{"compound": "Cd3SeS2", "space_group": "Imm2", "system": "point defect As_{S}, site fraction 1/10", "method": "r2SCAN", "remark": "doubtful", "energy of substitution [eV]": 2.50}